Calculated properties

Task: estimate the ωB97X-D3(BJ) result for the gas-phase ligand exchange Mo(CH2CHCH2)Cp(CO)2 + GeH4 → MoHCp(CO)2 + GeH3CH2CHCH2.
Answer: transition-state entropy at 298 K and 1 bar (relative to the separated reactants, singlet path, step 2 of 2) -146.0 J/(mol K) and zero-point contribution to the transition-state enthalpy (relative to the separated reactants, singlet path, step 2 of 2) 3.8 kJ/mol

Task: estimate the ωB97X-D3(BJ) result for the gas-phase silylation Ir(acac)(cod) + SiH2Cl2 → Ir(SiHCl2)(cod) + Hacac (Hacac: acetylacetone (enol), acac: acetylacetonate, cod: 1,5-cyclooctadiene).
Answer: transition-state entropy at 298 K and 1 bar (relative to the separated reactants, singlet path, step 1 of 2) -188.0 J/(mol K) and zero-point contribution to the transition-state enthalpy (relative to the separated reactants, singlet path, step 1 of 2) 4.5 kJ/mol

Task: estimate the ωB97X-D3(BJ) result for the gas-phase reaction Ru(C2H5)Cp(CO)2 + Si(NH2)(OSiH3)3 → Ru(NHSi(OSiH3)3)Cp(CO)2 + C2H6 (second reactant: a molecular model of an amino group on oxide; surface modeled: silicon oxynitride).
Answer: transition-state entropy at 298 K and 1 bar (relative to the separated reactants, singlet path, step 2 of 3) -202.1 J/(mol K) and zero-point contribution to the transition-state enthalpy (relative to the separated reactants, singlet path, step 2 of 3) 4.1 kJ/mol

Q: What does ωB97X-D3(BJ) give for Pt(CH3)2 + SiHCl3 → PtH(SiCl3)(CH3)2 (gas phase, oxidative addition)?
A: The transition-state entropy at 298 K and 1 bar (relative to the separated reactants, singlet path, step 2 of 2) is -175.5 J/(mol K) and the zero-point contribution to the transition-state enthalpy (relative to the separated reactants, singlet path, step 2 of 2) is 4.0 kJ/mol.

Task: estimate the ωB97X-D3(BJ) result for the gas-phase abstraction MoO2Cl2 + GeH3 → MoO2Cl + GeH3Cl.
Answer: transition-state entropy at 298 K and 1 bar (relative to the separated reactants, doublet path) -154.1 J/(mol K) and zero-point contribution to the transition-state enthalpy (relative to the separated reactants, doublet path) 7.8 kJ/mol